{"compound": "Cs2Ce2PaSe6", "space_group": "C2/m", "method": "HSE06", "theoretical least direct gap [eV]": 2.13}
{"compound": "sodium strontium cerium fluoride (NaSrCeF6)", "space_group": "P3, trigonal", "method": "HSE06", "theoretical least direct gap [eV]": 4.84}
{"compound": "potassium actinium palladium oxide (KAcPdO3)", "space_group": "C2/m, monoclinic", "method": "HSE06", "theoretical least direct gap [eV]": 2.46, "theoretical band gap with spin-orbit coupling [eV]": 1.97, "theoretical least direct gap with spin-orbit coupling [eV]": 2.45}
{"compound": "francium lithium tungsten oxide (FrLiWO4)", "space_group": "I-4, tetragonal", "method": "HSE06", "theoretical least direct gap [eV]": 5.92, "theoretical band gap with spin-orbit coupling [eV]": 5.91}
{"compound": "calcium magnesium phosphide (CaMg5P4)", "space_group": "P-3m1, trigonal", "method": "HSE06", "theoretical least direct gap [eV]": 2.79, "theoretical band gap with spin-orbit coupling [eV]": 1.97}
{"compound": "barium copper silver antimonide (Ba2CuAgSb2)", "space_group": "P-6m2, hexagonal", "method": "HSE06", "theoretical least direct gap [eV]": 0.91, "theoretical band gap with spin-orbit coupling [eV]": 0.24, "theoretical least direct gap with spin-orbit coupling [eV]": 0.73}
{"compound": "C23H28NO3P", "space_group": "P1, triclinic", "method": "HSE06", "theoretical least direct gap [eV]": 4.46, "theoretical band gap with spin-orbit coupling [eV]": 4.38}
{"compound": "Na3AgC2O6", "space_group": "C2/m, monoclinic", "method": "HSE06", "theoretical least direct gap [eV]": 4.02, "theoretical band gap with spin-orbit coupling [eV]": 4.00}
{"compound": "NaPbGaF6", "space_group": "P312", "method": "HSE06", "theoretical least direct gap [eV]": 6.49, "theoretical band gap with spin-orbit coupling [eV]": 5.76, "theoretical least direct gap with spin-orbit coupling [eV]": 5.78}
{"compound": "SrCaCdO2Cl2", "space_group": "Cm", "method": "HSE06", "theoretical least direct gap [eV]": 5.00, "theoretical band gap with spin-orbit coupling [eV]": 4.74}
{"compound": "lithium calcium actinium selenide (LiCa2AcSe4)", "space_group": "P2/m, monoclinic", "method": "HSE06", "theoretical least direct gap [eV]": 2.32, "theoretical band gap with spin-orbit coupling [eV]": 2.22, "theoretical least direct gap with spin-orbit coupling [eV]": 2.22}
{"compound": "FrIO3", "space_group": "R3m", "method": "HSE06", "theoretical least direct gap [eV]": 4.43, "theoretical band gap with spin-orbit coupling [eV]": 4.19, "theoretical least direct gap with spin-orbit coupling [eV]": 4.19}